- clean Al(111) surface, Mo atom (in C6MoO5; bonded to 6 C) of reacted Mo(CO)6 (split into C6MoO5 (on Al) and O (on Al)), coverage 0.91 × 10¹⁴ cm⁻²: RPBE ΔSCF on r2SCAN+rVV10 geometries (remark: its lab check passed, but had no case like this; its calibration, in a metal, may not carry over; other products may be lower; less sure for a transition metal in a compound) Mo 3d5/2 binding energy (referenced to the Fermi level, calibrated to one measured line) 227.99 eV
- baddeleyite-type hafnium dioxide, In incorporated on the Hf sublattice next to Cu at an interstitial site, charge 0, atom: In with 7 O at 2.13 to 2.47 Å and 1 Cu at 2.46 Å, part of the defect: HSE06 ΔSCF on r2SCAN geometries (remark: such values missed their lab check, which had only other elements) In 3d XPS chemical shift vs. In on the Hf site (q = -1) 0.33 eV
- TiO2 in the rutile structure with Ti partially replaced by Sc and V (1 and 1, respectively, in 16 formula units), space group Cm, lowest-energy configuration sampled, fully relaxed at zero pressure: DD-PBE0 on r2SCAN+rVV10 geometries (remark: not checked against measurements) calculated E_g 2.80 eV
- amorphous indium gallium oxide with an atomic In:Ga ratio of 2:1, O atom (bonded to 1 In and 2 Ga; 3.98 Å from the defect) at interstitial H (charge -1; as H on metal; nearest metals Ga at 1.6 Å, In at 2.1 Å, Ga at 3.0 Å, Ga at 3.1 Å and Ga at 3.4 Å): r²SCAN (remark: such values missed their lab check; a learned potential made the glass; usually not the lowest form at this charge) ¹⁷O quadrupolar coupling constant C_Q 4.77 MHz, quadrupole asymmetry parameter η 0.80
- beta-gallia, Ca incorporated on the Ga sublattice next to H at an interstitial site, charge +1, spin 1/2, on the Ga site with 6 O at a mean 2.00 Å, about C1 symmetry, nucleus: Ga with 4 O at 1.80 to 1.90 Å, 1.9 Å from the atom with the most spin: r2SCAN on HSE06 geometries nuclear quadrupole coupling constant (NQCC) of gallium-69 31.0 MHz, Voronoi atomic spin population ρ -0.005 electrons
- IrF6* on CO-precovered Ir(111), 5.8 CO nm⁻², cell cross-section 1.03 nm^2: rev-vdW-DF2 shortest bond from adsorbate Ir to surface Ir 2.63 Å, shortest adsorbate-to-substrate F–Ir bond distance 2.10 Å, max. Ir-F bond length (adsorbate) 2.18 Å
- In-Ga-Zn oxide (amorphous, 2:1:2 metal atomic ratio), In atom (bonded to 5 O; 3.76 Å from the defect) at an O vacancy (charge 0; the missing O was bonded to 1 In, 1 Ga and 1 Zn; nearest metals Ga at 1.6 Å, In at 1.6 Å, Zn at 2.0 Å, In at 3.3 Å and Zn at 3.4 Å): r²SCAN (remark: such values missed their lab check, which had only other elements; a learned potential made the glass) nuclear quadrupole interaction constant C_Q(¹¹⁵In) -157 MHz, quadrupole asymmetry parameter η 0.28
- a shorted capacitor of tetragonal (P4mm) KNbO3 (001) between TiN(001) electrodes, 16 cation planes thick, ending in NbO2 below and KO above, rock-salt TiN strained to fit the film, started as one domain, polarized away from the top interface, at the interface that the polarization points toward: r2SCAN+rVV10 (remark: not checked against measurements; the electrode is strained by up to 6.0%) interface distance d from the film's terminal cations to the electrode's first atomic layer 2.15 Å, vertical buckling in the electrode's terminating layer at the interface 0.20 Å, σ_Bader (electrode half next to the interface) 2.28 e/nm², average Bader charge of the film's outermost O atoms -1.27 e, height of the film's outermost O atom relative to its last cation plane 0.00 Å